Calculated properties

According to r²SCAN with HSE06 band edges, gallium on the lanthanum site in Sr2LaGaO5 (space group No. 69) has a no-phonon line energy for hole trapping by the defect in charge state -2 of 2.65 eV, a Franck–Condon relaxation energy on hole trapping by the -2 charge state of 1.30 eV, an average phonon energy ⟨ħω⟩ for hole trapping at a defect of charge -2 of 45 meV, a Huang–Rhys factor (lower bound) for hole capture in the -2 charge state of 28.9, a classical hole capture barrier from the configuration coordinate diagram (initial charge -2) of 0.35 eV and a vertical emission energy for radiative hole capture by the -2 state of 1.35 eV.
At the r²SCAN with HSE06 band edges level, Zn vacancy in SrZn2(AsO4)2 (space group P21/c) (site 4e at 0.43 0.07 0.72) (remark: further charges may be stable) shows a zero-phonon line for electron capture in charge state -1 of 2.40 eV, a dFC (electron capture, initial charge state -1) of 1.32 eV, a mean phonon energy of the q → q − 1 electron-capture transition with q = -1 of 64 meV, a Huang–Rhys factor (lower bound) for electron capture in the -1 charge state of 20.4, a classical CC-diagram barrier to nonradiative electron trapping by a defect of charge -1 of 0.23 eV and a PL peak position for radiative electron capture by the -1 charge state of 1.09 eV.